Within r2SCAN, beta-gallium(III) selenide [Cc, no. 9] (remark: signs depend on the cell's orientation) is found to have a piezoelectric strain coefficient (d11) of -2.9 pC/N, a piezoelectric strain coefficient (d12) of 1.9 pC/N, a piezoelectric strain coefficient (d13) of 0.7 pC/N, a piezoelectric strain coefficient (d15) of -0.2 pC/N, a piezoelectric strain coefficient (d24) of 5.2 pC/N and a piezoelectric strain coefficient (d26) of 2.7 pC/N.

Ta$_{9}$NbO$_{25}$ [I$\bar{4}$, no. 82] was studied in r2SCAN (remark: signs depend on the cell's orientation), where its piezoelectric strain coefficient (d14) equals -0.2 pC/N, its piezoelectric strain coefficient (d15) equals -1.7 pC/N, its piezoelectric strain coefficient (d31) equals -0.6 pC/N and its piezoelectric strain coefficient (d36) equals -1.5 pC/N.

Within r2SCAN, CaAl2Si2O8 [P21] (remark: signs depend on the cell's orientation) is found to have a piezoelectric strain coefficient (d34) of 1.5 pC/N and a piezoelectric strain coefficient (d36) of -0.5 pC/N.

InGaN$_{2}$ [Pmc2$_{1}$, no. 26] was studied in r2SCAN (remark: signs depend on the cell's orientation), where its piezoelectric strain coefficient (d15) equals 5.8 pC/N, its piezoelectric strain coefficient (d24) equals 5.3 pC/N, its piezoelectric strain coefficient (d31) equals 2.1 pC/N, its piezoelectric strain coefficient (d32) equals 2.9 pC/N and its piezoelectric strain coefficient (d33) equals -4.9 pC/N.

Within r2SCAN, Na$_{4}$MgSi$_{2}$Se$_{6}$ [C2, no. 5] (remark: signs depend on the cell's orientation) is found to have a piezoelectric strain coefficient (d14) of -0.5 pC/N, a piezoelectric strain coefficient (d16) of 3.1 pC/N, a piezoelectric strain coefficient (d21) of -0.2 pC/N, a piezoelectric strain coefficient (d22) of 0.7 pC/N, a piezoelectric strain coefficient (d23) of -0.8 pC/N and a piezoelectric strain coefficient (d25) of -0.8 pC/N.

Within r2SCAN+rVV10 and r2SCAN, YAgTeSe [P21] (remark: signs depend on the cell's orientation) is found to have a piezoelectric strain coefficient (d34) of 6.2 pC/N and a piezoelectric strain coefficient (d36) of 0.0 pC/N.

Within r2SCAN, MgZn3Se4 [P-43m] (remark: signs depend on the cell's orientation) is found to have a piezoelectric strain coefficient (d14) of 1.8 pC/N.

BaAgB$_{3}$S$_{6}$ [Cc, no. 9] was studied in r2SCAN (remark: signs depend on the cell's orientation), where its piezoelectric strain coefficient (d31) equals -3.5 pC/N, its piezoelectric strain coefficient (d32) equals 0.4 pC/N, its piezoelectric strain coefficient (d33) equals 2.7 pC/N and its piezoelectric strain coefficient (d35) equals 3.5 pC/N.

Within r2SCAN and HSE06, ZnRuTaO$_{6}$ [P4$_{2}$nm, no. 102] (remark: signs depend on the cell's orientation) is found to have a piezoelectric strain coefficient (d15) of 5.8 pC/N, a piezoelectric strain coefficient (d31) of 2.9 pC/N and a piezoelectric strain coefficient (d33) of -3.4 pC/N.

BaCaCdSb$_{2}$ [Cmc2$_{1}$, no. 36] was studied in r2SCAN+rVV10 and r2SCAN (remark: signs depend on the cell's orientation), where its piezoelectric strain coefficient (d15) equals 3.1 pC/N, its piezoelectric strain coefficient (d24) equals 13.1 pC/N, its piezoelectric strain coefficient (d31) equals -1.2 pC/N, its piezoelectric strain coefficient (d32) equals 9.0 pC/N and its piezoelectric strain coefficient (d33) equals -8.0 pC/N.

Within r2SCAN+U and HSE06, NiAsO$_{3}$ [P1, no. 1] (remark: signs depend on the cell's orientation) is found to have a piezoelectric strain coefficient (d11) of -1.7 pC/N, a piezoelectric strain coefficient (d12) of 4.3 pC/N, a piezoelectric strain coefficient (d13) of 1.1 pC/N, a piezoelectric strain coefficient (d14) of 1.2 pC/N, a piezoelectric strain coefficient (d15) of -3.1 pC/N and a piezoelectric strain coefficient (d16) of -1.1 pC/N.

Within r2SCAN+rVV10 and r2SCAN, B$_{2}$S$_{2}$O$_{9}$ [C2, no. 5] (remark: signs depend on the cell's orientation) is found to have a piezoelectric strain coefficient (d14) of 2.5 pC/N, a piezoelectric strain coefficient (d16) of -1.1 pC/N, a piezoelectric strain coefficient (d21) of -0.2 pC/N, a piezoelectric strain coefficient (d22) of -1.3 pC/N, a piezoelectric strain coefficient (d23) of -1.6 pC/N and a piezoelectric strain coefficient (d25) of -0.9 pC/N.

Mg$_{2}$ScPN$_{4}$ [Pmn2$_{1}$, no. 31] was studied in r2SCAN (remark: signs depend on the cell's orientation), where its piezoelectric strain coefficient (d15) equals -2.9 pC/N, its piezoelectric strain coefficient (d24) equals -4.8 pC/N, its piezoelectric strain coefficient (d31) equals -8.8 pC/N, its piezoelectric strain coefficient (d32) equals -4.3 pC/N and its piezoelectric strain coefficient (d33) equals 16.9 pC/N.

Within r2SCAN+rVV10 and r2SCAN, Sb$_{2}$Se$_{2}$S [R3m, no. 160] (remark: signs depend on the cell's orientation) is found to have a piezoelectric strain coefficient (d15) of -45.6 pC/N, a piezoelectric strain coefficient (d22) of 33.9 pC/N, a piezoelectric strain coefficient (d31) of 0.5 pC/N and a piezoelectric strain coefficient (d33) of -8.8 pC/N.

SrCaZnSbAs [Cmc2$_{1}$, no. 36] was studied in r2SCAN+rVV10 and r2SCAN (remark: signs depend on the cell's orientation), where its piezoelectric strain coefficient (d15) equals 1.6 pC/N, its piezoelectric strain coefficient (d24) equals 23.0 pC/N, its piezoelectric strain coefficient (d31) equals 0.8 pC/N, its piezoelectric strain coefficient (d32) equals 16.9 pC/N and its piezoelectric strain coefficient (d33) equals -18.3 pC/N.

Within r2SCAN, K3VO(CO3)(O2)2 [Cm] (remark: signs depend on the cell's orientation) is found to have a piezoelectric strain coefficient (d11) of -2.7 pC/N, a piezoelectric strain coefficient (d12) of -5.2 pC/N, a piezoelectric strain coefficient (d13) of 6.0 pC/N, a piezoelectric strain coefficient (d15) of 7.2 pC/N, a piezoelectric strain coefficient (d24) of -3.3 pC/N and a piezoelectric strain coefficient (d26) of -17.8 pC/N.

Within r2SCAN, BiTiNbO6 [P1] (remark: signs depend on the cell's orientation) is found to have a piezoelectric strain coefficient (d31) of 0.3 pC/N, a piezoelectric strain coefficient (d32) of -3.3 pC/N, a piezoelectric strain coefficient (d33) of -0.9 pC/N, a piezoelectric strain coefficient (d34) of 8.4 pC/N, a piezoelectric strain coefficient (d35) of 3.4 pC/N and a piezoelectric strain coefficient (d36) of -1.7 pC/N.

BaGa2SiS6 [P1] was studied in r2SCAN (remark: signs depend on the cell's orientation), where its piezoelectric strain coefficient (d21) equals 2.4 pC/N, its piezoelectric strain coefficient (d22) equals -3.6 pC/N, its piezoelectric strain coefficient (d23) equals -0.7 pC/N, its piezoelectric strain coefficient (d24) equals -3.6 pC/N, its piezoelectric strain coefficient (d25) equals -7.6 pC/N and its piezoelectric strain coefficient (d26) equals -1.6 pC/N.

Within r2SCAN+rVV10 and r2SCAN, InPSe3S [No. 1] (remark: signs depend on the cell's orientation) is found to have a piezoelectric strain coefficient (d11) of 0.9 pC/N, a piezoelectric strain coefficient (d12) of 2.0 pC/N, a piezoelectric strain coefficient (d13) of -0.8 pC/N, a piezoelectric strain coefficient (d14) of 1.1 pC/N, a piezoelectric strain coefficient (d15) of -1.0 pC/N and a piezoelectric strain coefficient (d16) of 1.0 pC/N.

KSbP$_{2}$Se$_{6}$ [P2$_{1}$, no. 4] was studied in r2SCAN+rVV10 and r2SCAN (remark: signs depend on the cell's orientation), where its piezoelectric strain coefficient (d34) equals -1.6 pC/N and its piezoelectric strain coefficient (d36) equals -7.2 pC/N.

MgCd$_{3}$O$_{4}$ [P$\bar{4}$3m, no. 215] was studied in r2SCAN (remark: signs depend on the cell's orientation), where its piezoelectric strain coefficient (d14) equals 23.1 pC/N.

magnesium sulfide (MgS) [R3m, no. 160] was studied in r2SCAN (remark: signs depend on the cell's orientation), where its piezoelectric strain coefficient (d15) equals -9.1 pC/N, its piezoelectric strain coefficient (d22) equals -1.3 pC/N, its piezoelectric strain coefficient (d31) equals -3.4 pC/N and its piezoelectric strain coefficient (d33) equals 7.1 pC/N.

Within r2SCAN+rVV10 and r2SCAN, zinc-blende MgSe [F-43m] (remark: signs depend on the cell's orientation) is found to have a piezoelectric strain coefficient (d14) of 9.5 pC/N.

γ-indium monoselenide was studied in r2SCAN+rVV10 and r2SCAN (remark: signs depend on the cell's orientation), where its piezoelectric strain coefficient (d15) equals 4.1 pC/N, its piezoelectric strain coefficient (d22) equals -0.1 pC/N, its piezoelectric strain coefficient (d31) equals 0.3 pC/N and its piezoelectric strain coefficient (d33) equals -0.2 pC/N.

Within r2SCAN+rVV10 and r2SCAN, Au$_{3}$NbTe$_{4}$ [P$\bar{4}$3m, no. 215] (remark: signs depend on the cell's orientation) is found to have a piezoelectric strain coefficient (d14) of -9.4 pC/N.

Within r2SCAN, La2WO6 [Pmn21] (remark: signs depend on the cell's orientation) is found to have a piezoelectric strain coefficient (d15) of 3.9 pC/N, a piezoelectric strain coefficient (d24) of -2.2 pC/N, a piezoelectric strain coefficient (d31) of 2.5 pC/N, a piezoelectric strain coefficient (d32) of 2.1 pC/N and a piezoelectric strain coefficient (d33) of -2.5 pC/N.

Within r2SCAN and HSE06, Na$_{5}$Gd$_{4}$Si$_{4}$O$_{16}$F [I$\bar{4}$, no. 82] (remark: signs depend on the cell's orientation) is found to have a piezoelectric strain coefficient (d14) of -1.3 pC/N, a piezoelectric strain coefficient (d15) of -0.2 pC/N, a piezoelectric strain coefficient (d31) of -2.5 pC/N and a piezoelectric strain coefficient (d36) of -5.1 pC/N.

Within r2SCAN+rVV10 and r2SCAN, AgCd2GaSe2S2 [Cm] (remark: signs depend on the cell's orientation) is found to have a piezoelectric strain coefficient (d31) of -7.0 pC/N, a piezoelectric strain coefficient (d32) of -4.7 pC/N, a piezoelectric strain coefficient (d33) of 10.1 pC/N and a piezoelectric strain coefficient (d35) of 0.0 pC/N.

Al$_{2}$BiAs [I$\bar{4}$2d, no. 122] was studied in r2SCAN+rVV10 and r2SCAN (remark: signs depend on the cell's orientation), where its piezoelectric strain coefficient (d14) equals 3.1 pC/N and its piezoelectric strain coefficient (d36) equals 3.5 pC/N.

Within r2SCAN+U and HSE06, Bi2MnInO6 [P1] (remark: signs depend on the cell's orientation) is found to have a piezoelectric strain coefficient (d11) of 7.6 pC/N, a piezoelectric strain coefficient (d12) of -23.8 pC/N, a piezoelectric strain coefficient (d13) of -5.1 pC/N, a piezoelectric strain coefficient (d14) of -7.2 pC/N, a piezoelectric strain coefficient (d15) of -14.4 pC/N and a piezoelectric strain coefficient (d16) of 32.2 pC/N.

K3BiO3 [I-43m] was studied in r2SCAN (remark: signs depend on the cell's orientation), where its piezoelectric strain coefficient (d14) equals -0.8 pC/N.

InGa$_{2}$F$_{9}$ [P321, no. 150] was studied in r2SCAN (remark: signs depend on the cell's orientation), where its piezoelectric strain coefficient (d11) equals 3.8 pC/N and its piezoelectric strain coefficient (d14) equals -1.1 pC/N.